Simulation summary

Within r2SCAN+D3(BJ), ordered HfS0.25Se1.75 [P3m1] is found to have a mean atomic volume of 24.8 Å3/atom.
ordered BaZn2AlSi0.5Ge0.5 [Amm2] was studied in PBEsol, where its mean atomic volume equals 21.0 Å3/atom.